DFT results

Compound, Case, Theory, Remark, Result
"hydroxylated monoclinic HfO2(-111), with 2.3 terminal OH and 2.3 bridging OH per nm²", "band of the Hf-O stretch of OH bonded to Hf (one mode per cell) at the reacting site before the step O-H* + O-Hf(OH)3* → (O)2Hf(OH)2* + H2O (earlier: HfCl4 binds at O-H and loses Cl as HCl, then H2O replaces the grafted group's Cl with OH, releasing HCl (three times)), 1.3 nm² cell", r²SCAN+rVV10, -, d_avg of the bonds involved in the stretching mode 1.919 Å; bond-projected interatomic force constant in Cartesian coordinates 24.7 eV/Å²; participation of the named motion in the band 63 %
low-cristobalite SiO2(101) (single-silanol coverage: 4.9 nm⁻²), "band of the Si-O stretch of O bonded to Hf and Si (mixed with the Hf-O stretch of O bonded to Hf and Si; one mode per cell) at the reacting site after the step O-HfCl3* + MeOH → O-HfCl2(OMe)* + HCl (earlier: HfCl4 binds at O-H and loses Cl as HCl), 1.6 nm² cell", GGA-PBEsol, the product may have lower forms, d_avg of the bonds involved in the stretching mode 1.621 Å
β-Si3N4(0001) with 6.0 NH2 and 6.0 NH per nm², "band of the Mo-N stretch of N bonded to Mo and Si (mixed with the Si-N stretch of N bonded to Mo and Si; twist of NH2 bonded to two Si; one mode per cell) at the reacting site before the step N-MoF5* + NH3 → N-MoF4(NH2)* + HF (earlier: MoF6 binds at N-H and loses F as HF; one surface proton had also moved), 1.5 nm² cell", r²SCAN+rVV10, -, d_avg of the bonds involved in the stretching mode 1.768 Å; bond-projected interatomic force constant in Cartesian coordinates 31.6 eV/Å²; participation of the named motion in the band 36 %
clean Ir(111) surface, "band of the symmetric C-H stretch of CH3 bonded to Si (3 modes per cell) at the reacting site after the step SiHMe3 → SiMe3* + H*, 1.0 nm² cell", rev-vdW-DF2, the product may have lower forms, d_avg of the bonds involved in the stretching mode 1.105 Å
clean Ru(0001) surface, "band of the Ru-C stretch of C bonded to O and Ru (one mode per cell) at the reacting site after the step CoCp(CO)2 → Co(C5H5)(CO)* + CO*, 1.0 nm² cell", GGA-PBEsol, the product may have lower forms, d_avg of the bonds involved in the stretching mode 1.869 Å
otherwise H-passivated Si(001)-(2×1) surface, "band of the Si-C stretch of CH3 bonded to Si (one mode per cell) at the reacting site after the step SiH3CH3(g) → SiH3* + CH3* (at the two atoms of one dimer (bare Si and bare Ge)), 2.4 nm² cell", r²SCAN+rVV10, the product may have lower forms, d_avg of the bonds involved in the stretching mode 1.884 Å; bond-projected interatomic force constant in Cartesian coordinates 13.3 eV/Å²